DFT results

Task: estimate the rVV10 result for a P-for-S substitution (P<sub>S</sub>) (site 1 of 4) in Mo<sub>4</sub>S<sub>4</sub>Se<sub>3</sub>Te (space group P1, no. 1) (1 in 8) (remark: doubtful: it relaxed to a cell whose proportions differ from the given one's by over 8%).
Answer: substitutional energy 1.38 eV

Q: What does PET-OMat-S (machine-learned potential) give for zirconium niobium nitride (Zr<sub>3</sub>NbN<sub>4</sub>) (space group R-3m, no. 166)?
A: The average volume per atom is 11.8 Å³ per atom.

Q: What does v2-sregTM give for a (10-10)-oriented NiAs-type NiPo surface (7.2 Å film) (remark: doubtful)?
A: The density of states within about 0.2 eV of the Fermi energy is 0.712 states/eV per atom.

Task: estimate the rev-vdW-DF2 result for a neutral missing Sb atom (v<sub>Sb</sub>) in Bi<sub>2</sub>Sb<sub>2</sub>Te<sub>3</sub> (space group R-3m, no. 166) (28-atom cell, from the pure elements).
Answer: defect formation enthalpy ΔH<sub>f</sub> 1.05 eV

Task: estimate the HISS result for Hf<sub>3</sub>Sr<sub>3</sub>HO<sub>8</sub> (space group P1, no. 1) (close pair) (remark: doubtful: the cells may differ in a second way, such as a distortion that only some of them made, so their differences needn't come from the stated change).
Answer: calculated widest band gap in the vicinity of the Fermi level 4.661 eV and calculated energy gap between occupied and unoccupied states 1.053 eV

Q: What does LDA give for the (10-11) surface plane of barium gallium germanide (BaGa<sub>2</sub>Ge<sub>2</sub>) (space group P-3m1, no. 164) (10.0 Å film)?
A: The surface formation energy is 0.52 J/m^2.

Task: estimate the r²SCAN+rVV10 result for a Ga-for-Co substitution (Ga<sub>Co</sub>) (site 2 of 2) in Ti-Co-Al compound TiCo<sub>4</sub>Al<sub>5</sub> (space group P4/mmm, no. 123) (1 in 16).
Answer: density of states within about 0.4 eV of the Fermi energy 0.529 states/eV per atom

Task: estimate the TM result for cobalt nickel indium antimonide (Co<sub>2</sub>Ni<sub>2</sub>InSb) (space group P-6m2, no. 187) (remark: not the ground state).
Answer: density of states within about 0.4 eV of the Fermi energy 0.718 states/eV per atom, spin polarization P close to the Fermi level -39.64 % and maximum site-projected spin moment 1.306 Bohr magnetons

Q: What does PBEsol give for a C-for-N substitution (C<sub>N</sub>) (site 2 of 5) in Ga<sub>3</sub>In<sub>3</sub>N<sub>5</sub>As (space group P3m1, no. 156) (1 in 20)?
A: The substitutional energy is 2.18 eV.

Task: estimate the PET-OMat-S (machine-learned potential) result for Rb3KNa2Li2Te4 (space group Fmm2).
Answer: average volume per atom 35.3 Å³ per atom

Q: What does HSE06 give for the (110) surface plane of barium hafnium selenide (BaHfSe<sub>3</sub>) (space group Cmcm, no. 63) (10.0 Å film)?
A: The calculated band gap is 2.23 eV.

Task: estimate the r2SCAN result for RuNaF6 (space group R-3, #148) (remark: doubtful: it relaxed to a cell whose proportions differ from the given one's by over 8%).
Answer: calculated widest band gap in the vicinity of the Fermi level 2.033 eV and calculated energy gap between occupied and unoccupied states 2.033 eV

Task: estimate the r2SCAN result for barium copper phosphide (BaCu<sub>8</sub>P<sub>4</sub>) (space group P-1, no. 2).
Answer: a 3.842 angstrom, length of lattice vector b 7.421 angstrom, lattice parameter c 7.425 angstrom, mass per unit volume 6.470 g/cc, mean NN distance 2.359 angstrom and shortest interatomic distance 2.255 angstrom

Q: What does HISS give for a (100)-oriented Au<sub>2</sub>RbPSe<sub>4</sub> surface (space group I222, no. 23) (12.8 Å film)?
A: The IP is 5.74 eV.

Task: estimate the r2SCAN result for a (100)-oriented Sc<sub>2</sub>SbSe surface (space group Pnma, no. 62) (13.5 Å film).
Answer: density of states within about 0.2 eV of the Fermi energy 0.516 states/eV per atom

Q: What does WC give for the (110) surface plane of Mg-Zr-Ti compound Mg<sub>2</sub>ZrTi (space group P4mm, no. 99) (10.5 Å film)?
A: The E<sub>vac</sub> − E<sub>F</sub> is 3.56 eV.

Task: estimate the PET-OMAD-S (machine-learned potential) result for yttrium tin sulfide (Y<sub>2</sub>SnS) (space group I4<sub>1</sub>/amd, no. 141).
Answer: heat of formation -1.41 eV per atom

Q: What does PET-OMAD-S (machine-learned potential) give for the (11-20) surface of Ge2Si7C (space group R3m) (3.7 Å film)?
A: The surface formation energy is 0.88 J/m^2.

Task: estimate the r2SCAN result for the (010) surface plane of Ti-W compound TiW<sub>3</sub> (space group Immm, no. 71) (4.4 Å film).
Answer: density of states within about 0.2 eV of the Fermi energy 1.123 states/eV per atom

Task: estimate the HSE06 result for FeRu3Ga2 (space group Amm2).
Answer: density of states within about 0.4 eV of the Fermi energy 0.353 states/eV per atom, spin polarization P close to the Fermi level -8.43 % and maximum site-projected spin moment 3.485 Bohr magnetons

Task: estimate the optB88-vdW result for a (001) thin film of La-Rh-Zn compound La<sub>2</sub>Rh<sub>2</sub>Zn (about 12 Å thick (on the ordered crystal's own axes)).
Answer: E<sub>vac</sub> − E<sub>F</sub> 3.24 eV

Q: What does HSE06 give for GaAl<sub>3</sub>Au<sub>2</sub>Rh<sub>4</sub>Mn<sub>2</sub>Ti<sub>4</sub> (space group Fmm2, no. 42)?
A: The average volume per atom is 14.1 Å³ per atom.

Q: What does PBEsol give for the (100) surface plane of Ti-Mo compound TiMo<sub>8</sub> (space group I4/mmm, no. 139) (9.4 Å film)?
A: The E<sub>vac</sub> − E<sub>F</sub> is 4.22 eV.

Task: estimate the PET-OMat-S (machine-learned potential) result for the (100) surface of Rb2AgNbS4 (space group Fddd) (7.3 Å film).
Answer: surface formation energy 0.80 J/m^2

Q: What does HSE06 give for a (100) thin film of Ca-Mg-Ga-Al compound CaMgGa<sub>2</sub>Al (about 11 Å thick)?
A: The density of states within about 0.2 eV of the Fermi energy is 0.313 states/eV per atom.

Task: estimate the PBEsol result for a (101)-oriented La<sub>2</sub>SbO<sub>2</sub> surface (space group I4/mmm, no. 139) (3.8 Å film) (remark: doubtful: the cells may differ in a second way, such as a distortion that only some of them made, so their differences needn't come from the stated change).
Answer: E<sub>vac</sub> − E<sub>F</sub> 3.31 eV

Task: estimate the HSE06 result for a P-for-Zn substitution (P<sub>Zn</sub>) in tetragonal spinel V<sub>2</sub>ZnO<sub>4</sub> (1 in 4) (remark: not the ground state; doubtful: it includes the strain energy of another functional's geometry).
Answer: substitutional energy 2.85 eV

Task: estimate the HISS+SOC result for the W-Ru-Cu-Al compound WRuCu<sub>2</sub>Al<sub>6</sub> (space group Amm2, no. 38).
Answer: density of states within about 0.2 eV of the Fermi energy 0.308 states/eV per atom

Q: What does optPBE-vdW give for a sheet of SiTe (space group Cmc21) (2 layers)?
A: The cleaving energy is 0.32 J/m^2.

Task: estimate the PBEsol+DMFT result for Cu substituting for Ge in GeS2 (space group I-42d) (1 in 10).
Answer: largest lasting magnetic moment of any d shell in the paramagnetic regime 0.013 Bohr magnetons and highest instantaneous on-site magnetic moment of the d electrons 0.394 Bohr magnetons

Q: What does PBEsol give for the (100) surface of CaRuCoAs2 (space group I-4m2) (7.9 Å film)?
A: The mean NN distance is 2.447 angstrom, the film thickness measured between the outermost atomic centers is 6.493 angstrom and the shortest interatomic distance is 2.242 angstrom.

Task: estimate the PBEsol result for a neutral Sn-on-In antisite in Rh6In3B2Sn2 (space group P-62m) (26-atom cell).
Answer: density of states within about 0.4 eV of the Fermi energy 0.323 states/eV per atom